First-principles data

[GGA-PBEsol] monoclinic In6PNAs2Sb2 (No. 8): E_mix (ref. In3PAsSb and In3NAsSb, both Cm) = 1.358 meV/atom